Q: What does MS-B86bl give for Pd2ZrSi2 (I4/mmm)?
A: The V/N is 15.8 A^3/atom.

Task: estimate the r2SCAN result for the Co_V defect in dreyerite (BiVO4) (substituted fraction x = 1/6).
Answer: lattice constant a 7.268 angstrom, cell length c 6.456 angstrom, average distance from the dopant site to its 4 nearest neighbors 1.746 angstrom and volumetric strain based on volume per atom -0.732 %

Q: What does HSE06 give for SrH4N2 (I41/amd)?
A: The lattice constant a is 5.477 angstrom, the cell length c is 11.12 angstrom, the D_calc is 2.384 g/cm3, the nearest-neighbor distance averaged over all atoms is 1.249 angstrom and the shortest interatomic distance d_min is 1.021 angstrom.
Measurements on it find a = 5.451, c = 10.91 Å and a density of 2.45 g/cm³ (anatase type, pycnometry).

Task: estimate the PBEsol result for the Cr_Pt defect in Li2PtH6 (Fm-3m) (substituted fraction x = 1/8).
Answer: substitution energy E_sub 5.14 eV